reaction Mo(C6H6)2* → Mo(cyclo[CCHCHCHCHCH])(C6H6)* + H* on Mo(110) precovered with 11.4 O per nm², 1.75 nm² cell | RPBE//rev-vdW-DF2 (remark: the layer has a lower arrangement that the search missed; the barrier may be too high, as the path starts above the reactants' lowest state; the layer rearranges into a higher form than its reference, and a lower one may exist) | energy of the transition state relative to the gas-phase reactant: 1.26 eV